Compound, System, Method, Remark, Result
dissociation of adsorbed C2H5 into C2H4* and H* on Al-terminated Ni2Al3(10-11), -, r2SCAN+rVV10//rev-vdW-DF2, not checked against measurements, "reaction energy relative to isolated adsorbed species, without coadsorbate interactions -0.19 eV"
amorphous InZnO_x (In/Zn = 5/1), "O atom (bonded to 4 In; 3.87 Å from the defect) at interstitial H (charge -1; as a hydroxyl; nearest metals Zn at 2.5 Å, Zn at 2.6 Å, In at 2.7 Å, In at 2.7 Å and In at 2.8 Å)", DFT (r2SCAN), "such values missed their lab check; a learned potential made the glass; it may ionize in a larger cell; metals trap two of the electrons, and in HSE06 such forms are almost never as stable as charge +1", C_Q (e²qQ/h) of ¹⁷O 1.74 MHz; EFG asymmetry parameter η 0.37
a-InGaZnO4 model prepared by cooling at 3 K/ps, "O atom (bonded to 1 In, 1 Ga and 2 Zn; 2.65 Å from the defect) at an O vacancy with one H 2.4 Å away (charge -1; as H on metal; the missing O was bonded to 2 Ga and 1 Zn; the metals nearest to the vacant site are Zn at 1.4 Å, Ga at 1.4 Å, Ga at 2.0 Å, Zn at 3.4 Å and Zn at 3.7 Å)", DFT (r2SCAN), "such values missed their lab check; a learned potential made the glass; it may ionize in a larger cell; metals trap two of the electrons, and in HSE06 such forms are almost never as stable as charge +1", C_Q (e²qQ/h) of ¹⁷O -3.54 MHz; EFG asymmetry parameter η 0.56
B1 titanium carbide, beryllium-for-titanium substitution (Be_Ti), DFT (PBEsol), not checked against measurements, "lowest eigenvalue of the elastic dipole tensor (positive for lattice expansion) -3.1 eV; P_2, elastic dipole tensor eigenvalue with P_1 ≤ P_2 ≤ P_3 (positive for expansion) -3.1 eV; largest principal value of the elastic dipole tensor (positive for lattice expansion) -1.6 eV"